Computed values

Ti4SiAsN2 (space group P-6m2) / r²SCAN / ΔE_f -1.34 eV per atom
InAu2Ag6 (space group No. 15) / r²SCAN / ΔE_f -0.04 eV per atom